Q: What does r2SCAN-D4//ωB97X-D3(BJ) give for the gas-phase dissociative electron attachment e⁻ + GeH2(OH)2 → GeH2(OH)⁻ + OH (remark: not checked against measurements)?
A: The thermochemical threshold Eth(0 K) is 2.66 eV.

Task: estimate the r2SCAN-D4//ωB97X-D3(BJ) result for the gas-phase dissociative ionization e⁻ + TiMe2 → TiMe + CH3⁺ + 2 e⁻ (remark: not checked against measurements).
Answer: thermochemical threshold Eth(0 K) 12.69 eV

Task: estimate the B2GP-PLYP-D3(BJ)//ωB97X-D3(BJ) result for the gas-phase dissociative electron attachment e⁻ + AlMe3(C2H4) → AlMe3⁻ + C2H4 (remark: not checked against measurements).
Answer: thermochemical threshold Eth(0 K) 0.40 eV

Q: What does r2SCAN-D4//ωB97X-D3(BJ) give for the gas-phase dissociative ionization e⁻ + SiHMeCl2 → SiHMeCl⁺ + Cl + 2 e⁻ (remark: not checked against measurements)?
A: The thermochemical threshold Eth(0 K) is 12.09 eV.

Q: What does PBE0-D3(BJ)//ωB97X-D3(BJ) give for dissociative ionization of gaseous BH by electron impact to give B + H⁺ + 2 e⁻ (remark: not checked against measurements)?
A: The thermochemical threshold Eth(0 K) is 16.98 eV.

Q: What does CCSD(T)//ωB97X-D3(BJ) give for the gas-phase dissociative ionization e⁻ + Sb(OH)2 → Sb(OH) + OH⁺ + 2 e⁻ (remark: not checked against measurements)?
A: The thermochemical threshold Eth(0 K) is 16.32 eV.

Q: What does B2GP-PLYP-D3(BJ)//ωB97X-D3(BJ) give for the gas-phase dissociative electron attachment e⁻ + TiCl(OMe) → TiCl⁻ + OCH3 (remark: not checked against measurements)?
A: The thermochemical threshold Eth(0 K) is 3.82 eV.

Q: What does r2SCAN-D4//ωB97X-D3(BJ) give for Cl-atom loss on electron ionization of gaseous C2H5Cl (products: C2H5⁺ + Cl + 2 e⁻) (parent molecule: chloroethane)?
A: The thermochemical threshold Eth(0 K) is 11.70 eV.

Task: estimate the B2GP-PLYP-D3(BJ)//ωB97X-D3(BJ) result for the gas-phase dissociative electron attachment e⁻ + AlEtCl → AlEt + Cl⁻ (remark: not checked against measurements).
Answer: thermochemical threshold Eth(0 K) 0.16 eV

Q: What does ωB97M-V//ωB97X-D3(BJ) give for the gas-phase ion-pair formation e⁻ + Mo(NtBu)2Me → Mo(NtBu)Me⁻ + NtBu⁺ (rearranged) + e⁻ (remark: not checked against measurements)?
A: The thermochemical threshold Eth(0 K) is 9.71 eV.

Task: estimate the PBE0-D3(BJ)//ωB97X-D3(BJ) result for the GaH⁻ + PH3⁺ ion-pair channel of gas-phase GaH(PH3) under electron impact (remark: not checked against measurements).
Answer: thermochemical threshold Eth(0 K) 9.83 eV

Task: estimate the ωB97M-V//ωB97X-D3(BJ) result for dissociative electron capture by gaseous SbHF to give SbF + H⁻ (remark: not checked against measurements).
Answer: thermochemical threshold Eth(0 K) 1.80 eV

Q: What does CCSD(T)//ωB97X-D3(BJ) give for the gas-phase dissociative ionization e⁻ + Ru(Me-amd) → Ru + Me-amd⁺ (rearranged) + 2 e⁻ (Me-amd: N,N'-dimethylacetamidinato) (remark: not checked against measurements; a ground state's spin is unsure; an atom's spin-orbit lowering may be too small)?
A: The thermochemical threshold Eth(0 K) is 11.14 eV.

Q: What does PBE0-D3(BJ)//ωB97X-D3(BJ) give for S-atom loss on electron ionization of gaseous WS3 (products: WS2⁺ + S + 2 e⁻) (remark: not checked against measurements)?
A: The thermochemical threshold Eth(0 K) is 12.81 eV.

Q: What does CCSD(T)//ωB97X-D3(BJ) give for CF3⁻ formation through loss of neutral NF2 in DEA to gaseous CF3NF2 (parent molecule: pentafluoromethylamine) (remark: not checked against measurements)?
A: The thermochemical threshold Eth(0 K) is 0.97 eV.

Task: estimate the r2SCAN-D4//ωB97X-D3(BJ) result for the gas-phase electron-impact dissociative ionization W(CO)5(N2) + e⁻ → N2⁺ + W(CO)5 + 2e⁻ (remark: not checked against measurements).
Answer: thermochemical threshold Eth(0 K) 16.69 eV